{"compound": "monoclinic Ni3CuSn3", "space_group": "Cm", "method": "MACE-MPA-0 (machine-learned potential)", "softest optical mode frequency at q = 0 (negative if unstable) [cm⁻¹]": 58.17}
{"compound": "orthorhombic PdGe2", "space_group": "Cmce", "system": "+3% strain applied along the [001] axis", "method": "r²SCAN", "average volume per atom [Å^3/atom]": 17.6}
{"compound": "CaCdNb4O12", "space_group": "C2/m", "method": "r²SCAN", "remark": "doubtful", "hole eff. mass (directional harmonic avg.) [m₀]": 1.848}
{"compound": "Zr6FeCd5", "space_group": "Immm", "method": "SevenNet-l3i5 (machine-learned potential)", "formation energy from the elements [eV per atom]": -0.11}
{"compound": "trigonal PbZnS2O8", "space_group": "P-3", "method": "r²SCAN", "hole eff. mass (directional harmonic avg.) [m₀]": 2.350}
{"compound": "tetragonal CuInSn", "space_group": "P4/nmm", "method": "r²SCAN", "N(E) within ~0.4 eV of EF [states/eV per atom]": 0.332, "relative energy E_rel (reference: P42/mmc ordering) [meV atom⁻¹]": 5.397}
{"compound": "orthorhombic BaSr3Mg4Bi4S2", "space_group": "Amm2", "method": "SevenNet-l3i5 (machine-learned potential)", "softest optical mode frequency at q = 0 (negative if unstable) [cm⁻¹]": 44.67}
{"compound": "orthorhombic MgGa2SnN4", "space_group": "Pmm2", "method": "PBEsol", "elastic Debye temperature θD [K]": 524.7}
{"compound": "rhombohedral YRhH6", "space_group": "R-3m", "method": "MS2", "hole eff. mass (directional harmonic avg.) [m₀]": 0.296}
{"compound": "cubic TaNbCo4", "space_group": "F-43m", "method": "MACE-MPA-0 (machine-learned potential)", "remark": "without LO-TO splitting", "maximum zone-center phonon frequency (no LO-TO splitting) [cm⁻¹]": 324}
{"compound": "rhombohedral AlB6N7", "space_group": "R3", "method": "r²SCAN", "remark": "doubtful", "hole eff. mass (directional harmonic avg.) [m₀]": 2.145}
{"compound": "vacancy-ordered double perovskite Rb2SeBr6", "method": "PET-MAD-S 1.6 (machine-learned potential)", "polycrystalline longitudinal sound velocity [km s⁻¹]": 2.281, "polycrystalline shear wave velocity [km s⁻¹]": 1.221, "elastic Debye temperature θD [K]": 125.9}
{"compound": "triclinic C14H10N4O4", "space_group": "P-1", "method": "r²SCAN+D3(BJ)", "calculated Eg^dir [eV]": 2.875}
{"compound": "YGeNO2", "space_group": "I212121", "method": "MACE-MPA-0 (machine-learned potential)", "average volume per atom [Å^3/atom]": 11.4}
{"compound": "cubic CuAg7", "space_group": "Fm-3m", "system": "under biaxial strain of -1% in the (100) plane", "method": "MACE-MPA-0 (machine-learned potential)", "energy relative to the unstrained structure [meV atom⁻¹]": 1.512, "average in-plane stress (tensile positive) [GPa]": -1.394}
{"compound": "tetragonal Nb3TaCo4", "space_group": "P4/mmm", "method": "r²SCAN", "N(E) within ~0.2 eV of EF [states/eV per atom]": 0.361, "shear modulus (VRH average) [GPa]": 89.70, "VRH-averaged elastic modulus E [GPa]": 234.6, "C11 [GPa]": 306.1, "C12 [GPa]": 154.2, "C13 [GPa]": 151.0}
{"compound": "rhombohedral Ti2Se3", "space_group": "R-3m", "method": "LDA", "N(E) within ~0.2 eV of EF [states/eV per atom]": 0.917}
{"compound": "tetragonal Tl2CdPbS4", "space_group": "P42/mcm", "method": "SevenNet-0 (machine-learned potential)", "formation energy from the elements [eV per atom]": -0.27}
{"compound": "α-NiMoO4", "space_group": "C2/m", "system": "+2.4% biaxial strain in the (100) plane, other dimensions held", "method": "B3PW91", "calculated band gap Eg [eV]": 4.38, "measured": "unstrained NiMoO4 (C2/m): optical gap 2.81 eV (powder, UV-Vis diffuse reflectance)"}
{"compound": "TiCo6Al5", "space_group": "Cmmm", "method": "SevenNet-l3i5 (machine-learned potential)", "average volume per atom [Å^3/atom]": 11.9}
{"compound": "monoclinic HfSnO4", "space_group": "Pm", "method": "GW (G₀W₀@PBE)", "remark": "doubtful: the cells may differ in a second way, such as a distortion that only some of them made, so their differences needn't come from the stated change", "calculated Eg^dir [eV]": 3.575}
{"compound": "hexagonal Co7Pd", "space_group": "P-6m2", "system": "under biaxial strain of -0.5% in the (10-10) plane", "method": "MACE-MPA-0 (machine-learned potential)", "energy relative to the unstrained structure [meV atom⁻¹]": 0.649, "average in-plane stress (tensile positive) [GPa]": -1.814}
{"compound": "orthorhombic Mo11Cr", "space_group": "Cmmm", "system": "at the lattice parameters of V11Cr", "method": "r²SCAN", "N(E) within ~0.4 eV of EF [states/eV per atom]": 0.573}
{"compound": "rhombohedral AgBC4PN3", "space_group": "R3m", "system": "+1.2% strain applied along the [11-20] axis", "method": "r²SCAN", "energy relative to the unstrained structure [meV atom⁻¹]": 0.020, "applied uniaxial stress (σ > 0 for tension) [GPa]": 0.139}